With DFT-PBEsol, we obtain for CdZn5S6 [R3m] (+2% uniaxial strain along [0001]) a mean electron effective mass of 0.16 electron masses.